{"compound": "orthorhombic LaNi", "space_group": "Cmcm, orthorhombic", "system": "r2SCAN structure, axes a < c < b", "method": "r2SCAN", "product ρλ of resistivity and mean free path (constant mean free path, along a) [×10⁻¹⁶ Ω m²]": 11.2, "product ρλ of resistivity and mean free path (constant mean free path, along b) [×10⁻¹⁶ Ω m²]": 19.9, "product ρλ of resistivity and mean free path (constant mean free path, along c) [×10⁻¹⁶ Ω m²]": 8.65, "product ρλ of resistivity and mean free path (constant mean free path, from the conductivity's mean over directions) [×10⁻¹⁶ Ω m²]": 11.8}
{"compound": "the reaction cyclo[CH(O)CHCH2CHCHCH]* → cyclo[CH(O)CHCHCHCHCH]* + H* on Ir(111)", "method": "r2SCAN+rVV10//rev-vdW-DF2", "remark": "not checked against measurements", "reaction energy (each species adsorbed separately) [eV]": -0.38}
{"compound": "gaseous MoHCp(CO)2", "method": "r2SCAN-D4//ωB97X-D3(BJ)", "energy of the triplet relative to the singlet [kJ/mol]": 17.5}
{"compound": "F at the asymmetric 52.2° grain boundary (3 -4 0)/(2 -11 10) (Σ75) in fcc Cu", "system": "lowest arrangement found, 8.34 solute atoms per nm²", "method": "r2SCAN", "remark": "not checked against measurements; the solute changed the boundary's structure", "segregation energy from its most stable site in bulk Cu (negative if bound) (mean per solute atom) [eV]": -1.61}
{"compound": "gaseous Nb(O)H", "system": "name: hydridooxoniobium", "method": "ωB97M-V//ωB97X-D3(BJ)", "ground-state spin multiplicity": 3}
{"compound": "Al(N(CH3)2)Cl* on Al/Co-terminated CoAl(110)", "method": "RPBE//rev-vdW-DF2", "remark": "the same calculation in rev-vdW-DF2 missed its lab check", "formation energy (against Al(s), CH4(g), NH3(g), HCl(g) and H2(g)) [eV]": -0.16}
{"compound": "Al2Y", "space_group": "Fd-3m", "system": "0.2 at.% excess Y", "method": "r2SCAN + transition-state theory with r2SCAN vibrations", "remark": "this method missed its lab check on diffusion in compounds; a lower path may exist", "Arrhenius activation energy at 300 °C of the net-transport (not tracer) diffusivity of Al [eV]": 1.98, "log10 of the net-transport (not tracer) diffusivity of Al in cm²/s at 100 °C": -29.2, "log10 of the net-transport (not tracer) diffusivity of Al in cm²/s at 300 °C": -19.8, "log10 of the net-transport (not tracer) diffusivity of Al in cm²/s at 400 °C": -17.2, "prefactor of the net-transport (not tracer) diffusivity of Al [cm²/s]": 0.004, "activation volume of the net-transport (not tracer) diffusivity of Al [atomic volumes]": 0.70}
{"compound": "α-quartz SiO2", "space_group": "P3221, trigonal", "system": "carbon–nitrogen complex (C_Si–N_O), charge 0, spin 1/2, about C1 symmetry, nucleus: O with 1 C at 1.39 Å and 1 Si at 1.64 Å, 2.26 Å from the atom with the most spin", "method": "DD-PBE0 on HSE06 geometries", "isotropic ¹⁷O hyperfine coupling a [MHz]": -33.0, "axial ¹⁷O hyperfine coupling b (A∥ = a + 2b) [MHz]": -8.57, "quadrupole coupling eQVzz/h of ¹⁷O [MHz]": -10.6, "net spin on the atom (in its Voronoi cell) [electrons]": 0.045}
{"compound": "Al(CH3)2Cl(ads) → Al(CH3)Cl(ads) + CH3(ads) on Mo(111)", "method": "harmonic transition-state theory on rev-vdW-DF2", "remark": "this method missed its lab check on barriers", "log10 of the forward rate constant in s⁻¹ (200 °C)": 7.3, "log10 of the forward rate constant in s⁻¹ (300 °C)": 8.2, "log10 of the forward rate constant in s⁻¹ (400 °C)": 8.8, "log10 of the backward rate constant in s⁻¹ (300 °C, per site at unit coverages)": 8.6, "log10 of the reaction probability per collision from the gas (300 °C)": 0.0}
{"compound": "TiNiSi-type LaPtSn", "system": "r2SCAN structure, axes b < a < c", "method": "r2SCAN with spin–orbit coupling", "ballistic conductance per area (across the (111) plane) [×10¹⁵ S/m²]": 0.393}
{"compound": "H_i near the Al2SiO5/GaN(0001) interface", "system": "5.1 Å into the GaN from interface 2, the N face, (000-1), of GaN against Al2SiO5, bonded to 1 Ga + 1 N at charge +1, bonded to 3 Ga at charge -1, Fermi level at the VBM of GaN, against H2 molecules", "method": "HSE06", "remark": "one site in one model; not checked against measurements", "formation energy (charge +1) [eV]": -0.64, "formation energy (charge 0) [eV]": 3.00, "formation energy (charge -1) [eV]": 4.90}
{"compound": "clean GaP(001)-2×4 with mixed dimers", "system": "reaction InCl(g) → InCl* (adsorption of a growth species), 2.36 nm² cell", "method": "r2SCAN+rVV10", "remark": "charges from the smooth valence density", "Bader charge of the adsorbed In atom [e]": 0.60, "Bader charge of the adsorbed Cl atom [e]": -0.65}
{"compound": "gaseous LaCl3(NHMe2)", "system": "name: trichloro(dimethylamine)lanthanum", "method": "ωB97X-D3(BJ)", "Hirshfeld charge on the La atom [e]": 0.75, "Hirshfeld charge on each Cl atom [e]": -0.35, "Hirshfeld charge on the dimethylamine ligand [e]": 0.31}
{"compound": "interstitial hydrogen in amorphous indium gallium zinc oxide (In:Ga:Zn = 3:1:2)", "system": "charge 0, with H bonded to In at 2.40 Å, and 2.40 Å from the nearest O", "method": "r2SCAN", "remark": "a learned potential made the glass", "Bader charge of H [e]": -0.04}
{"compound": "AlN", "system": "sodium incorporated on the aluminum sublattice (Na_Al), charge -2, no free-carrier scattering, 1e20 defects/cm³, 300 K, relaxation-time approximation", "method": "PBEsol (partly with r2SCAN force constants) + T-matrix and Boltzmann transport", "remark": "the same calculation in r2SCAN missed its lab check on dopants that give free carriers; the defect's scattering is probably a little low", "phonon frequency (below which 50% of the heat is carried) [THz]": 3.4, "phonon mean free path (below which 50% of the heat is carried) [nm]": 480}
{"compound": "wurtzite GaN doped with 8.33% La on the cation sites", "system": "(0001) film at 0% biaxial strain, one quasi-random Ga44La4N48 cell, lowest unconstrained path found for polarization reversal in 48 formula units", "method": "HSE06 on r2SCAN+rVV10 geometries", "remark": "not checked against measurements", "switching barrier [meV per formula unit]": 79.6}